DFT results

| compound | case | theory | remark | N-C bond distance [angstrom] | N-Hf bond distance [angstrom] | height above the topmost non-hydrogen atom of the adsorbate-free surface [angstrom] |
|---|---|---|---|---|---|---|
| a-InGaZnO₄ with OH coverage of 6.9 nm⁻² | N atom (bonded to 2 C and Hf; one of 2 alike) of intact adsorbed HfCp(NMe2)3, adsorbate coverage of 0.86 per nm² | r²SCAN+rVV10 | one small patch, and a learned potential made the glass; the surface is metastable, as it has a lower form | 1.45 | 2.06 | 3.1 |